First-principles data

| Compound | Symmetry | Method | Bulk modulus B [GPa] |
|---|---|---|---|
| tetragonal indium aluminum nitride (InAl<sub>4</sub>N<sub>5</sub>) | I-4m2, #119 | DFT-PBEsol | 186 |
| GaAlSb2 | Pmn21 | DFT-PBEsol | 53 |
| orthorhombic Cu<sub>2</sub>HgTiSe<sub>2</sub>Te<sub>2</sub> | Fmm2, #42 | DFT-PBEsol | 61 |
| H6NiPt | R-3 | hybrid DFT (HSE06) | 36 |
| orthorhombic ZnAsInS<sub>4</sub> | Imma, #74 | DFT-PBEsol | 77 |
| cubic intermetallic MgScCu<sub>2</sub> | Fm-3m, #225 | DFT-PBEsol | 89 |
| tetragonal Cd<sub>2</sub>ZnS<sub>2</sub>Te | I-4m2, #119 | DFT-PBEsol | 58 |
| orthorhombic CdIn<sub>2</sub>GeSb<sub>2</sub>As<sub>2</sub> | Fmm2, #42 | SG4 | 51 |
| orthorhombic CSi<sub>2</sub>Ge<sub>3</sub> | Imm2, #44 | PET-OMAD-S (machine-learned potential) | 99 |
| cubic Cu<sub>3</sub>GeN | Pm-3m, #221 | PET-OMat-S (machine-learned potential) | 124 |
| hexagonal Hf<sub>2</sub>SiC | P6<sub>3</sub>/mmc, #194 | MACE-MPA-0 (machine-learned potential) | 165 |
| BaMgPH | P3m1 | DFT-PBEsol | 43 |
| rhombohedral H<sub>4</sub>SnNI<sub>3</sub> | R3, #146 | MACE-MPA-0 (machine-learned potential) | 9 |
| cubic intermetallic TiAuNiAl | F-43m, #216 | BEEF-vdW | 144 |
| hexagonal intermetallic YRuAl | P-62m, #189 | hybrid DFT (HSE06) | 118 |
| tetragonal intermetallic V<sub>2</sub>Ga | I4/mmm, #139 | hybrid DFT (HSE06) | 175 |